At the r2SCAN level, CaSc4Rh5 in P4/mmm shows a ρλ along the worst axis of 19.4 ×10⁻¹⁶ Ω m².

At the r2SCAN level, NiPd3Te2 in Ibam, orthorhombic shows a ρλ along the worst axis of 19.4 ×10⁻¹⁶ Ω m².

At the r2SCAN level, RhIr2Al8 in Immm shows a ρλ along the worst axis of 30.6 ×10⁻¹⁶ Ω m².

At the r2SCAN level, NaNbB4 in P6/mmm, hexagonal shows a ρλ along the worst axis of 215 ×10⁻¹⁶ Ω m².

At the r2SCAN level, Ca2MgZn4Si3 in P-4m2, tetragonal shows a ρλ along the worst axis of 128 ×10⁻¹⁶ Ω m².

According to r2SCAN, Sr10Ca in C2/m, monoclinic has a ρλ along the worst axis of 31.9 ×10⁻¹⁶ Ω m² and a spin polarization P of the electric current of 14 %.

According to r2SCAN, CaRh2PdB in P4/mmm, tetragonal has a ρλ along the worst axis of 16.5 ×10⁻¹⁶ Ω m² and a spin polarization P of the electric current of -17 %.

According to r2SCAN, BaCuInSn2 in Imm2, orthorhombic has a ρλ along the worst axis of 33.7 ×10⁻¹⁶ Ω m².

According to r2SCAN+rVV10, YMgBi2 in P4/nmm, tetragonal has a ρλ along the worst axis of 80.0 ×10⁻¹⁶ Ω m² and a spin polarization P of the electric current of -2 %.

According to r2SCAN, Ru3GaAl2 in Cmmm, orthorhombic has a ρλ along the worst axis of 6.98 ×10⁻¹⁶ Ω m².

At the r2SCAN+rVV10 level, Ag4GeSb3Te8 in R-3m, rhombohedral shows a ρλ along the worst axis of 31.5 ×10⁻¹⁶ Ω m².

According to r2SCAN+rVV10, CdBi2 in I4/mmm, tetragonal has a ρλ along the worst axis of 14.8 ×10⁻¹⁶ Ω m².

At the r2SCAN level, Y3PSe2 in Immm, orthorhombic shows a ρλ along the worst axis of 26.5 ×10⁻¹⁶ Ω m².

According to r2SCAN, Ta5W2 in R-3m, rhombohedral has a ρλ along the worst axis of 8.73 ×10⁻¹⁶ Ω m².

At the r2SCAN level, NdNi2Sb2 in I4/mmm shows a ρλ along the worst axis of 18.7 ×10⁻¹⁶ Ω m².

According to r2SCAN, Y2PtZn3 in Pmm2, orthorhombic has a ρλ along the worst axis of 16.6 ×10⁻¹⁶ Ω m².